With PBEsol, we obtain for CuAl2Se4 [P-42m] a C33 of 69.96 GPa, a C44 of 26.34 GPa, a Poisson's ratio (Voigt–Reuss–Hill average) of 0.322, an isotropic aggregate V_P of 3.965 km/s, a speed of sound (shear waves, polycrystal) of 2.032 km/s and a Debye temperature from elastic wave velocities of 239.4 K.

Calculations on Al₂AuNiTi₂ [P6̄m2, no. 187] with PBEsol yield a C33 of 185.5 GPa, a C44 of 47.40 GPa, an intraband plasma frequency ω_p (isotropic average) of 4.316 eV, an ab-plane unscreened plasma frequency of 2.566 eV, a Drude plasma frequency for light polarized along c of 6.536 eV and a ⟨ρλ⟩ (orientational average) of 9.559 10⁻¹⁶ Ω m².

With r²SCAN, we obtain for dreyerite (BVO) a C33 of 286.4 GPa, a C44 of 36.96 GPa, a Poisson's ratio (Voigt–Reuss–Hill average) of 0.364, an isotropic aggregate V_P of 5.306 km/s, a speed of sound (shear waves, polycrystal) of 2.457 km/s and a Debye temperature from elastic wave velocities of 338.9 K.

With PBEsol, we obtain for KInO2 [P63/mmc] a C33 of 166.1 GPa, a C44 of 37.89 GPa, a Poisson's ratio (Voigt–Reuss–Hill average) of 0.279, an isotropic aggregate V_P of 5.504 km/s, a speed of sound (shear waves, polycrystal) of 3.050 km/s and a Debye temperature from elastic wave velocities of 416.4 K.

With PBEsol, we obtain for AlLaLi₂O₄ [I4̄2m, no. 121] a C33 of 142.7 GPa, a C44 of 51.26 GPa, a Poisson's ratio (Voigt–Reuss–Hill average) of 0.305, an isotropic aggregate V_P of 6.524 km/s, a speed of sound (shear waves, polycrystal) of 3.458 km/s and a Debye temperature from elastic wave velocities of 516.2 K.

Calculations on Nb3Al3Si2C4 [P-3m1] with HSE06 yield a C33 of 334.6 GPa, a C44 of 48.07 GPa, a Poisson's ratio (Voigt–Reuss–Hill average) of 0.310, an isotropic aggregate V_P of 7.516 km/s, a speed of sound (shear waves, polycrystal) of 3.944 km/s and a Debye temperature from elastic wave velocities of 569.3 K.

Calculations on Hg₄S₃Se [I4/mmm, no. 139] with PBEsol yield a C33 of 112.2 GPa, a C44 of 23.26 GPa, a Poisson's ratio (Voigt–Reuss–Hill average) of 0.374, an isotropic aggregate V_P of 3.337 km/s, a speed of sound (shear waves, polycrystal) of 1.497 km/s and a Debye temperature from elastic wave velocities of 182.4 K.

With PBEsol, we obtain for BiLa₂O₂PPd₂ [P4mm, no. 99] a C33 of 78.17 GPa, a C44 of 34.62 GPa, a Poisson's ratio (Voigt–Reuss–Hill average) of 0.317, an isotropic aggregate V_P of 3.880 km/s, a speed of sound (shear waves, polycrystal) of 2.007 km/s and a Debye temperature from elastic wave velocities of 250.3 K.

With PBEsol, we obtain for Br₆NaRbTe [P312, no. 149] a C33 of 7.82 GPa, a C44 of 4.88 GPa, a Poisson's ratio (Voigt–Reuss–Hill average) of 0.351, an isotropic aggregate V_P of 1.900 km/s, a speed of sound (shear waves, polycrystal) of 0.910 km/s and a Debye temperature from elastic wave velocities of 90.38 K.

With HSE06, we obtain for NiSi₂Ti₂ [P4/mbm, no. 127] a C33 of 261.5 GPa, a C44 of 139.4 GPa, a Poisson's ratio (Voigt–Reuss–Hill average) of 0.235, an isotropic aggregate V_P of 7.991 km/s, a speed of sound (shear waves, polycrystal) of 4.700 km/s and a Debye temperature from elastic wave velocities of 649.5 K.

With r²SCAN, we obtain for NbO₄Rb₃ [I4/mmm, no. 139] a C33 of 82.97 GPa, a C44 of 24.25 GPa, a Poisson's ratio (Voigt–Reuss–Hill average) of 0.288, an isotropic aggregate V_P of 4.725 km/s, a speed of sound (shear waves, polycrystal) of 2.579 km/s and a Debye temperature from elastic wave velocities of 324.3 K.

With optB88-vdW, we obtain for Li₂MgSiTe₄ [I4̄2m, no. 121] a C33 of 31.47 GPa, a C44 of 10.11 GPa, a Poisson's ratio (Voigt–Reuss–Hill average) of 0.338, an isotropic aggregate V_P of 3.171 km/s, a speed of sound (shear waves, polycrystal) of 1.567 km/s and a Debye temperature from elastic wave velocities of 167.1 K.

Calculations on BaSr2GaO [P4/mmm] with PBEsol yield a C33 of 77.85 GPa, a C44 of 26.22 GPa, an intraband plasma frequency ω_p (isotropic average) of 2.918 eV, an ab-plane unscreened plasma frequency of 3.090 eV, a Drude plasma frequency for light polarized along c of 2.541 eV and a ⟨ρλ⟩ (orientational average) of 20.70 10⁻¹⁶ Ω m².

Calculations on Zr2Sn [I4/mcm] with PBEsol yield a C33 of 214.3 GPa, a C44 of 93.02 GPa, a Poisson's ratio (Voigt–Reuss–Hill average) of 0.245, an isotropic aggregate V_P of 5.209 km/s, a speed of sound (shear waves, polycrystal) of 3.029 km/s and a Debye temperature from elastic wave velocities of 356.0 K.

Calculations on N₃V₂Zr [R32, no. 155] with PBEsol yield a C33 of 660.1 GPa, a C44 of 145.3 GPa, a Poisson's ratio (Voigt–Reuss–Hill average) of 0.268, an isotropic aggregate V_P of 8.787 km/s, a speed of sound (shear waves, polycrystal) of 4.945 km/s and a Debye temperature from elastic wave velocities of 774.2 K.

With PBEsol, we obtain for AlBiCa₂O₆ [R3, no. 146] a C33 of 180.5 GPa, a C44 of 58.38 GPa, a Poisson's ratio (Voigt–Reuss–Hill average) of 0.301, an isotropic aggregate V_P of 6.215 km/s, a speed of sound (shear waves, polycrystal) of 3.316 km/s and a Debye temperature from elastic wave velocities of 472.6 K.

With PBEsol, we obtain for FrNbSe₄Tl₂ [I4̄2m, no. 121] a C33 of 29.20 GPa, a C44 of 2.42 GPa, a maximum zone-centre vibrational frequency of the computational cell of 314.3 cm^-1 and a Poisson's ratio (Voigt–Reuss–Hill average) of 0.354.

Calculations on BaCu₃Rh₂ [P6/mmm, no. 191] with HSE06 yield a C33 of 200.1 GPa, a C44 of 48.97 GPa, a Poisson's ratio (Voigt–Reuss–Hill average) of 0.349, an isotropic aggregate V_P of 4.049 km/s, a speed of sound (shear waves, polycrystal) of 1.951 km/s and a Debye temperature from elastic wave velocities of 255.2 K.

Calculations on Cl₆Mn₂Sr [P3̄1m, no. 162] with PBEsol yield a C33 of 42.19 GPa, a C44 of 17.28 GPa, a largest local magnetic moment (spin contribution) of 4.444 μB, a Poisson's ratio (Voigt–Reuss–Hill average) of 0.338, an isotropic aggregate V_P of 4.224 km/s and a speed of sound (shear waves, polycrystal) of 2.089 km/s.

With PBEsol, we obtain for NbRu₃TaZr [P4mm, no. 99] a C33 of 282.9 GPa, a C44 of 66.08 GPa, an intraband plasma frequency ω_p (isotropic average) of 4.817 eV, an ab-plane unscreened plasma frequency of 4.728 eV, a Drude plasma frequency for light polarized along c of 4.992 eV and a ⟨ρλ⟩ (orientational average) of 9.345 10⁻¹⁶ Ω m².

With PBEsol, we obtain for BaMgN₂Rh₂ [P4/mmm, no. 123] a C33 of 596.9 GPa, a C44 of 10.25 GPa and a Poisson's ratio (Voigt–Reuss–Hill average) of 0.339.

Calculations on Ti3C2N [P-3m1] with HSE06 yield a C33 of 598.3 GPa, a C44 of 223.2 GPa, a Poisson's ratio (Voigt–Reuss–Hill average) of 0.188, an isotropic aggregate V_P of 10.71 km/s, a speed of sound (shear waves, polycrystal) of 6.635 km/s and a Debye temperature from elastic wave velocities of 1020 K.

Calculations on CaCdSe₂ [R3̄m, no. 166] with PBEsol yield a C33 of 90.27 GPa, a C44 of 27.73 GPa, a Poisson's ratio (Voigt–Reuss–Hill average) of 0.301, an isotropic aggregate V_P of 4.251 km/s, a speed of sound (shear waves, polycrystal) of 2.269 km/s and a Debye temperature from elastic wave velocities of 261.8 K.

Calculations on AgGa₂PSe₂ [I4̄m2, no. 119] with PBEsol yield a C33 of 101.1 GPa, a C44 of 28.72 GPa, a Poisson's ratio (Voigt–Reuss–Hill average) of 0.332, an isotropic aggregate V_P of 4.365 km/s, a speed of sound (shear waves, polycrystal) of 2.189 km/s and a Debye temperature from elastic wave velocities of 257.6 K.